{"formula": "scandium iridium silicide Sc4Ir7Si6", "sg": "Im-3m", "xc": "PW91", "average DOS within approximately ±0.4 eV of the Fermi level [states/eV per atom]": 0.421}
{"formula": "ruthenium metal (Ru)", "xc": "DFT-PBEsol", "average DOS within approximately ±0.4 eV of the Fermi level [states/eV per atom]": 0.767}
{"formula": "Hf4TaS6Te4", "sg": "P-3m1", "case": "Cl_Te defect (site 2 of 2), substitution level 1/16", "xc": "rVV10", "average DOS within approximately ±0.4 eV of the Fermi level [states/eV per atom]": 0.387}
{"formula": "C15 TiCo2", "sg": "Fd-3m", "case": "Zr_Ti defect, 12.5% Zr substitution", "xc": "DFT-PBEsol", "average DOS within approximately ±0.4 eV of the Fermi level [states/eV per atom]": 1.372}
{"formula": "titanium vanadium molybdenum nitride TiVMo6N8", "sg": "P-3m1", "xc": "DFT-PBEsol", "average DOS within approximately ±0.4 eV of the Fermi level [states/eV per atom]": 0.465}
{"formula": "InGaPSb", "sg": "R3m", "xc": "WC", "average DOS within approximately ±0.4 eV of the Fermi level [states/eV per atom]": 0.153}
{"formula": "AlB4N3P2", "sg": "Cm", "case": "neutral N vacancy (site 2 of 3), 30-atom cell", "xc": "optB88-vdW", "average DOS within approximately ±0.4 eV of the Fermi level [states/eV per atom]": 0.128}
{"formula": "titanium niobium indium carbide TiNbInC", "sg": "P-6m2", "xc": "DFT (LDA)", "average DOS within approximately ±0.4 eV of the Fermi level [states/eV per atom]": 0.377}
{"formula": "Sn2Si2GeC3", "sg": "R3m", "xc": "DFT (r2SCAN)", "average DOS within approximately ±0.4 eV of the Fermi level [states/eV per atom]": 0.230}
{"formula": "Pt", "sg": "Fm-3m", "case": "Pd substituting for Pt, 1 in 27", "xc": "DFT-PBE", "remark": "doubtful", "average DOS within approximately ±0.4 eV of the Fermi level [states/eV per atom]": 1.547}
{"formula": "BeGeAs2", "sg": "R3m", "case": "Te_As defect (next to 1 Be and 3 Ge), substitution level 1/14", "xc": "DFT-PBE", "average DOS within approximately ±0.4 eV of the Fermi level [states/eV per atom]": 0.120}
{"formula": "La2Pt3AuSi4", "sg": "C2", "case": "neutral La vacancy (next to 2 Au, 8 Pt and 8 Si), 30-atom cell", "xc": "DFT (r2SCAN)", "average DOS within approximately ±0.4 eV of the Fermi level [states/eV per atom]": 0.385}
{"formula": "Ga2PSb", "sg": "R3m", "case": "neutral H_i defect, periodic cell with 28 atoms", "xc": "r²SCAN+SOC", "average DOS within approximately ±0.4 eV of the Fermi level [states/eV per atom]": 0.119}
{"formula": "Zn3Al5", "sg": "P2/m", "xc": "AM05", "average DOS within approximately ±0.4 eV of the Fermi level [states/eV per atom]": 0.321}
{"formula": "cobalt nickel oxide CoNiO3", "sg": "R-3", "xc": "DFT-PBEsol", "average DOS within approximately ±0.4 eV of the Fermi level [states/eV per atom]": 0.534, "spin polarisation in the vicinity of the Fermi level [%]": 43.70, "largest local magnetic moment (spin contribution) [μB]": 0.751}
{"formula": "K-Cd compound KCd13", "sg": "Fm-3c", "case": "Mg_Cd defect (12-fold site), substitution level 1/26", "xc": "revPBE", "remark": "doubtful: the k-mesh, or the interpolation on it, may be too coarse", "average DOS within approximately ±0.4 eV of the Fermi level [states/eV per atom]": 0.229}